DFT results

Compound & Case & Functional & Lowest Wiberg bond order from Ru to the ligand's phosphoryl O & Highest Wiberg bond order from Ru to the ligand's phosphoryl O & Lowest Wiberg bond order from Ru to water & Highest Wiberg bond order from Ru to water \\
\hline
[Ru(H2PO4)2(H2O)4]+ in water & octahedral, doublet, ligand bound by 2 phosphoryl O, protonated at phosphoryl O ×4; ligand, in any protonation state: phosphate & ωB97M-V/SMD//B3LYP-D4 with no outer waters & 0.45 & 0.51 & 0.33 & 0.37 \\